Simulation summary

When oxygen interstitial near the interface between orthorhombic Hf0.5Zr0.5O2(100) and amorphous SiO2 (0.8 Å past interface 2 into the amorphous SiO2, for q = +2 bound to 1 O + 1 Si, for q = -2 bound to 1 Hf + 2 Si) is calculated with TASK (remark: one site in one model; includes a wider rearrangement of the stack; its rebonding leaves an atom further out short of a bond; the same calculation in HSE06 missed its lab check), the transition level above valence band of orthorhombic Hf0.5Zr0.5O2 (+2/+1) is 0.37 eV.